DFT results

At the DFT-r2SCAN level, Si on P's site at the Ga core of the 30° Shockley partial in cubic GaP (gallium phosphide) (space group F4̄3m) (Burgers vector 1/6⟨112⟩, line along ⟨110⟩, glide plane (111), core structure: glide set, with its core atoms paired along the line, one defect per 15.4 Å of line) shows a distance between silicon and its closest atom in the bulk, charge -1 of 2.35 Å and a q_Löwdin(Si), bulk, defect charge -1 of -0.08 e.